Simulation summary

* Si, Cu on a lattice site ($\mathrm{Cu_{Si}}$), charge -2, spin 1/2, about Cs symmetry, nucleus: Si with 4 Si at 2.34 to 2.36 Å, 5.81 Å from the atom with the most spin: DFT-HSE06 (remark: the isotropic part lacks core polarization) isotropic ²⁹Si hyperfine parameter A$_{iso}$ -12.7 MHz, anisotropic ²⁹Si hyperfine constant b (A∥ = a + 2b) -2.33 MHz
* 4H-SiC, carbon–silicon divacancy ($\mathrm{V_{C}}$–$\mathrm{V_{Si}}$), 4H polytype, charge -3, spin 1/2, on the hexagonal site of C and the quasi-cubic site of Si, about Cs symmetry, nucleus: Si with 4 C at 1.87 to 1.89 Å, 3.03 Å from the atom with the most spin: DD-PBE0 on HSE06 geometries (remark: the isotropic part lacks core polarization) isotropic ²⁹Si hyperfine parameter A$_{iso}$ -23.4 MHz, anisotropic ²⁹Si hyperfine constant b (A∥ = a + 2b) -1.84 MHz
* β-Si$_{3}$N$_{4}$, Al on the Si site ($\mathrm{Al_{Si}}$), charge 0, spin 1/2, about Cs symmetry, nucleus: Si with 4 N at 1.72 to 1.77 Å, 1.77 Å from the atom with the most spin, mean of 2 alike: PBEsol on HSE06 geometries (remark: the isotropic part lacks core polarization) isotropic ²⁹Si hyperfine parameter A$_{iso}$ 15.7 MHz, anisotropic ²⁹Si hyperfine constant b (A∥ = a + 2b) 0.22 MHz
* alpha-quartz SiO$_{2}$ [P3$_{2}$21, trigonal], C on the Si site ($\mathrm{C_{Si}}$), charge -1, spin 1/2, about C1 symmetry, nucleus: Si with 4 O at 1.60 to 1.63 Å, 2.9 Å from the atom with the most spin: PBEsol on HSE06 geometries (remark: this charge is never the stable one; the isotropic part lacks core polarization) isotropic ²⁹Si hyperfine parameter A$_{iso}$ -73.6 MHz, anisotropic ²⁹Si hyperfine constant b (A∥ = a + 2b) -4.33 MHz